Simulation summary

formula & space group & system & theory & remark & result \\
\hline
barium hexaboride & Pm-3m & neutral Ba self-interstitial (Baᵢ), 56-atom supercell, Ba-rich conditions & MS-B86bl & - & defect formation enthalpy ΔHf 9.4 eV \\
barium bismuth oxyborate & C2/m & - & GGA-PBEsol & - & θD^el 269.9 K \\
W2RuAl5 & P4/mmm & Pb substituting for Al (next to 8 Al and 4 W), 1 in 20 & r²SCAN & - & unit-cell parameter a 3.827 Å; lattice constant c 8.258 Å; mean distance between the dopant and its 12 nearest neighbours 2.892 Å; relative change in volume per atom 2.306 % \\
AgCu₂ (101) & I4/mmm & d_slab = 10.6 Å & r2SCAN+SOC & doubtful: it includes the strain energy of another functional's geometry & surface energy 1.4 J/m² \\
Ag₃AuSn & Cm & - & r²SCAN & - & mean density of states in a window of roughly ±0.4 eV centred on EF 0.261 states/eV per atom; G_Hill 13.22 GPa; VRH Young's modulus 37.64 GPa; Poisson's ratio νH in the Hill approximation 0.424; vL (polycrystal) 2.960 km s⁻¹; speed of sound (shear waves, polycrystal) 1.075 km s⁻¹ \\
Ba₂BiSbO₆ (010) & C2/m & d_slab = 6.0 Å & DFT-LDA & - & calculated minimum direct band gap 2.320 eV \\
W₂IrRh (100) & I4/mmm & d_slab = 3.9 Å & HSEsol & - & mean density of states in a window of roughly ±0.2 eV centred on EF 0.573 states/eV per atom \\
MoPt₈ (100) & I4/mmm & d_slab = 8.3 Å & r²SCAN & - & surface energy 2.1 J/m² \\
Co₂Ni (110) & I4/mmm & d_slab = 8.6 Å & AM05 & - & magnetic moment 1.4 μB per atom \\
CaGaAlS₄ & C2/c & Sn dopant on a Ga site (SnGa), substitution level 1/6 & DFT-LDA & doubtful: it includes the strain energy of another functional's geometry & substitution energy 1.7 eV \\
Hf₂Nb₂CN₃ & P4/mmm & neutral missing C atom (VC), 32-atom simulation cell & r²SCAN & - & mean outward NN displacement Δr around the defect -0.009 Å; largest displacement of a host atom 0.021 Å \\
titanium aluminide & P3m1 & - & rev-vdW-DF2 & - & mean density of states in a window of roughly ±0.4 eV centred on EF 0.890 states/eV per atom \\
Sr₂CaNAs & Imma & C dopant on an As site (CAs), substitution level 1/6 & r²SCAN & - & total spin magnetic moment of the cell 1 μB \\
Mg₅Zn (11-20) & P-6m2 & d_slab = 7.8 Å & r2SCAN+D3(BJ) & - & mean density of states in a window of roughly ±0.2 eV centred on EF 0.450 states/eV per atom \\
Hf₂Au₃ (100) & P4/nmm & d_slab = 8.8 Å & DFT-LDA & - & calculated Eg 0.0 eV \\
TaMoCo₅Al & Amm2 & - & HSE & - & mean density of states in a window of roughly ±0.4 eV centred on EF 0.500 states/eV per atom \\
FeSeS & P213 & (001) surface, 11.0 Å film & DFT-LDA & - & ionization potential 5.1 eV \\
Fe₆ZrGe₄ (0001) & R-3m & d_slab = 13.1 Å & DFT-LDA & not the ground state; doubtful: it includes the strain energy of another functional's geometry & surface energy 2.0 J/m² \\
ZrSn₂S₆ & P-31m & I dopant on a S site (IS), substitution level 1/18 & r2SCAN+D3(BJ) & - & unit-cell parameter a 6.432 Å; lattice constant c 6.122 Å; mean distance between the dopant and its 3 nearest neighbours 3.007 Å; relative change in volume per atom 4.563 % \\
CaRuNiSi₂ (100) & I-4m2 & d_slab = 4.0 Å & HSE & - & work function φ 4.2 eV \\
arsenopyrite-type FeAsTe (010) & - & d_slab = 12.1 Å & r²SCAN & - & conduction band minimum below the vacuum level 4.9 eV \\
TiTaWMo & F-43m & neutral Mo on the W site (MoW), 32-atom simulation cell & HSE & - & mean density of states in a window of roughly ±0.4 eV centred on EF 0.990 states/eV per atom \\
Mg₄ZnS₄Te & Cm & - & r²SCAN & - & direction-averaged hole mass mh (harmonic mean) 0.340 mₑ \\
Pb5Sn2Se7 & P-1 & Sb substituting for Sn, 1 in 4 & HSE & - & calculated energy of the lowest unoccupied state relative to the highest occupied state 0.000 eV \\
FeRu₃Zn₁₂ & Amm2 & - & GGA-PBEsol & - & average nearest-neighbor distance around Fe (CN = 12) 2.640 Å \\
AgGeSiP₃ & Cm & - & GGA-PBEsol & - & V/N 20 Å³ per atom \\
Sc₄CNO₂ & I4/mmm & neutral missing C atom (VC), 40-atom simulation cell & GGA-PBEsol & - & mean density of states in a window of roughly ±0.4 eV centred on EF 0.219 states/eV per atom \\
Ir₃PtAl₄ & P4/mmm & neutral H interstitial defect (Hᵢ), 32-atom simulation cell & GGA-PBEsol & - & mean density of states in a window of roughly ±0.4 eV centred on EF 0.208 states/eV per atom \\
Fe₇Co₂ & P-3m1 & - & HSE & - & mean density of states in a window of roughly ±0.2 eV centred on EF 0.421 states/eV per atom; degree of spin polarisation around EF -55.88 %; maximum local spin moment 3.073 μB \\
Sc₆PtBi₂ & P31m & neutral Bi self-interstitial (Biᵢ), 27-atom supercell, elemental reference states & PET-OMAD-S (machine-learned potential) & - & defect formation enthalpy ΔHf 1.3 eV \\
PdSnS (001) & P2₁3 & d_slab = 9.2 Å & GW (G₀W₀@r2SCAN) & - & calculated Eg 0.9 eV \\
Cs2Mn3Te4 & Ibam & Bi substituting for Te, 1 in 16 & r2SCAN+rVV10 & not the ground state; doubtful: it includes the strain energy of another functional's geometry & substitution energy 2.0 eV \\